Simulation summary

According to HSE06, S on the O site (S_{O}) in baddeleyite-type HfO2 (at the 4e position, surrounded by 3 hafnium and 1 oxygen atoms averaging 2.19 Å away) (remark: an unsure finite-size correction; the host's gap may be too narrow) has a transition level above valence band (+6/+4) of 1.02 eV and a transition level below conduction band (+6/+4) of 4.66 eV.